vapor-phase GeH<sub>2</sub> insertion into a bond of TaBr<sub>5</sub> producing Ta(GeH<sub>2</sub>Br)Br<sub>4</sub>
functional: ωB97X-D3(BJ)
remark: the bond is only partly broken in the product
reaction entropy at 298 K and 1 bar: -159.3 J/(mol K)
zero-point contribution to the reaction enthalpy: 14.6 kJ/mol

gas-phase reaction Ca(Me-amd)2 + H2O → Ca(OH)(Me-amd) + HMe-amd, Me-amd: N,N'-dimethylacetamidinato
functional: PBE0-D3(BJ)
remark: not checked against measurements
reaction entropy at 298 K and 1 bar: 47 J/(mol K)

the gas-phase ligand exchange Rh(hfac)(CO)2 + SiH(CH3)3 → RhH(CO)2 + Si(CH3)3(OC(CF3)(CHC(CF3)(O))), hfac: hexafluoroacetylacetonate
functional: ωB97X-D3(BJ)
reaction entropy at 298 K and 1 bar: 43.8 J/(mol K)
zero-point contribution to the reaction enthalpy: -6.7 kJ/mol

gas-phase ligand exchange Cu(Me-amd) + Al(CH3)3 → Cu(CH3) + Al(Me-amd)(CH3)2, Me-amd: N,N'-dimethylacetamidinate
functional: ωB97X-D3(BJ)
reaction entropy at 298 K and 1 bar: -29.0 J/(mol K)

gas-phase ligand exchange MoH2(EtCp)2 + SiH3N(CH3)2 → MoH(N(CH3)2)(EtCp)2 + SiH4
functional: ωB97X-D3(BJ)
reaction entropy at 298 K and 1 bar: -56.4 J/(mol K)
zero-point contribution to the reaction enthalpy: -3.5 kJ/mol

the gas-phase insertion Sn(CH3)4 + SiF2 → Sn(SiF2CH3)(CH3)3
functional: ωB97X-D3(BJ)
reaction entropy at 298 K and 1 bar: -147.8 J/(mol K)
zero-point contribution to the reaction enthalpy: 8.4 kJ/mol

Al(CH<sub>3</sub>CH(CH<sub>3</sub>)O)(CH<sub>3</sub>)<sub>2</sub> + HBr → Al(CH<sub>3</sub>CH(CH<sub>3</sub>)O)(CH<sub>3</sub>)Br + CH<sub>4</sub> (gas phase)
functional: ωB97X-D3(BJ)
reaction entropy at 298 K and 1 bar: -21.5 J/(mol K)
zero-point contribution to the reaction enthalpy: 12.6 kJ/mol

gas-phase reaction Ca(C5Me5)2 → Ca(C5Me5) + C5Me5
functional: PBE0-D3(BJ)
remark: not checked against measurements
reaction entropy at 298 K and 1 bar: 168 J/(mol K)

the gas-phase reaction LaCp2(iPr) → LaCp2 + iPr
functional: PBE0-D3(BJ)
remark: not checked against measurements
reaction entropy at 298 K and 1 bar: 217 J/(mol K)

the gas-phase oxygen transfer VOCl3 + CO → VCl3 + CO2
functional: ωB97X-D3(BJ)
reaction entropy at 298 K and 1 bar: 12.1 J/(mol K)

vapor-phase conversion of Rh(CH<sub>2</sub>CHCH<sub>2</sub>)<sub>3</sub> and Zn(C<sub>2</sub>H<sub>5</sub>)<sub>2</sub> into Rh(CH<sub>2</sub>CHCH<sub>2</sub>)<sub>2</sub>(C<sub>2</sub>H<sub>5</sub>) and Zn(CH<sub>2</sub>CHCH<sub>2</sub>)(C<sub>2</sub>H<sub>5</sub>) by exchange of ligands
functional: ωB97X-D3(BJ)
reaction entropy at 298 K and 1 bar: 19.2 J/(mol K)
zero-point contribution to the reaction enthalpy: -4.7 kJ/mol

the gas-phase ligand exchange Mo(N(CH3)2)4 + AlH3 → MoH(N(CH3)2)3 + AlH2(N(CH3)2)
functional: ωB97X-D3(BJ)
reaction entropy at 298 K and 1 bar: 57.0 J/(mol K)
zero-point contribution to the reaction enthalpy: 2.1 kJ/mol